First-principles data

Within r2SCAN meta-GGA, the (011̄2) surface of barium magnesium oxide (BaMgO₂) [P3₁21] is found to have a specific surface energy of 1.08 J/m2. Within r²SCAN+rVV10, the (110) surface of CsSmW2O8 [C2/c] (another cut) is found to have a specific surface energy of 0.91 J/m2.